DFT results

Q: What does r2SCAN give for Bi substituting for Al (next to 6 Al and 8 Ru) in Ru2Al3 in I4/mmm (1 in 15)?
A: The substitution energy is 3.0 eV.

Q: What does r2SCAN+SOC give for a Ta dopant on a Ti site (site 1 of 3) in Rh3Ti5 in P4/mmm (1 in 20) (remark: doubtful: it includes the strain energy of another functional's geometry)?
A: The substitution energy is 1.1 eV.

Task: estimate the GAM result for a Mo dopant on a W site (10-fold site) in Al4W in Cm (1 in 6) (remark: doubtful: it includes the strain energy of another functional's geometry).
Answer: substitution energy -0.7 eV

Task: estimate the PET-OMAD-S (machine-learned potential) result for a Te dopant on an As site in Al4PAs2Sb in Amm2 (1 in 12).
Answer: substitution energy 0.1 eV

Q: What does PBEsol give for a Ga dopant on a Si site (site 2 of 3) in Fe6YSi6 in P6/mmm (1 in 18)?
A: The substitution energy is 0.6 eV.

Q: What does PBEsol give for substitutional In in hcp silver in P63/mmc (1 in 36) (remark: doubtful)?
A: The substitution energy is -0.6 eV.

Task: estimate the r2SCAN+D3(BJ)+SOC result for a Ga dopant on a Si site (3-fold site) in Cu4Hf3Si4 in C2/m (1 in 12) (remark: doubtful: it includes the strain energy of another functional's geometry).
Answer: substitution energy 0.3 eV

Task: estimate the WC result for a Zn dopant on a Pd site in Pd12V in Im-3 (1 in 24) (remark: doubtful: it includes the strain energy of another functional's geometry).
Answer: substitution energy -1.2 eV

Q: What does r2SCAN give for an As dopant on a Si site (site 3 of 3) in Ge5Si3C6 in Cm (1 in 9)?
A: The substitution energy is 2.2 eV.

Task: estimate the PBEsol result for a Zn dopant on a Cu site in GaCuNiSr in R3m (1 in 8) (remark: doubtful).
Answer: substitution energy -0.2 eV

Q: What does LDA give for an As dopant on a Sb site in NaCsSb in I4/mmm (1 in 10) (remark: doubtful: it includes the strain energy of another functional's geometry)?
A: The substitution energy is 0.2 eV.

Task: estimate the HSE06 result for a Br dopant on a Se site (site 1 of 2) in Ag2MgSiSSe3 in Cm (1 in 12).
Answer: substitution energy 0.9 eV